HfZrSi2 [Pmn21] by PET-OMAD-S (machine-learned potential) -> formation energy per atom -0.97 eV atom⁻¹
Ca$_{3}$MgTe$_{8}$ [R$\bar{3}$] by GGA-PBEsol -> directionally averaged hole effective mass (harmonic mean) 0.782 m₀, enthalpy of mixing ΔH$_{mix}$ from the Pa$\bar{3}$ end members MgTe$_{2}$ and CaTe$_{2}$ 1.722 meV atom⁻¹
SSeW [Imm2], sheet, 1 layer by DFT-LDA -> VBM depth below vacuum 5.69 eV
delafossite CuInO$_{2}$ [R$\bar{3}$m], Co$_{\mathrm{In}}$ defect, 1 in 7 by revPBE (remark: doubtful: it includes the strain energy of another functional's geometry) -> ΔE$_{sub}$ 2.26 eV
ordered Zr$_{0.5}$Ti$_{0.5}$Si(100) surface [Pmn2$_{1}$], 5.6 Å film by DFT-LDA (remark: doubtful: it includes the strain energy of another functional's geometry) -> surface energy σ 2.18 J/m^2
SbScTe$_{3}$ [P2/m], sheet, 1 layer by PBE+D3(BJ) -> directionally averaged hole effective mass (harmonic mean) 0.359 m₀
CuSe2 [Pnnm], (100) surface, 12.5 Å film by GGA-PBE -> density of electronic states g(E) within roughly 0.2 eV on either side of the Fermi level 0.461 states/eV per atom
BiSb(11$\bar{2}$0) surface [R3m], 6.7 Å film by GGA-PBEsol -> surface energy σ 0.50 J/m^2